r2SCAN+SOC gives GaGe₃Ir₄La₂ (space group P4̄m2) an electronic density of states near the Fermi level (within about 0.2 eV) of 0.543 states/eV per atom. SCAN gives N₂ScSn (space group P4/mmm) an electronic density of states near the Fermi level (within about 0.2 eV) of 0.278 states/eV per atom and an average v_F of 7.637 10⁵ m/s.